First-principles data

| Compound | System | Method | Remark | Segregation energy, E_seg = E(segregated) − E(most stable site in bulk Mo) [eV] |
|---|---|---|---|---|
| interstitial C at the asymmetric 52.2° grain boundary (3 -4 0)/(2 -11 10) (Σ75) in bcc Mo | site ranked 57 of 140 from the most stable by a learned potential, 0.67 solute atoms per nm² | RPBE | not checked against measurements | -1.05 |